r2SCAN+rVV10 gives C₄H₄BaO₆ (P2₁/c, no. 14) a m_h* (∥ b) of 1.8 mₑ, a m_h* (⊥ ab plane) of 5.6 mₑ and a m_h* along a of 16 mₑ.
r2SCAN predicts that ZnFeTa₄ (P4/mcc, no. 124) has a DOS at the Fermi level (SOC included) of 0.81 per eV per atom and an atomisation energy per atom including spin-orbit effects of 6.05 eV per atom.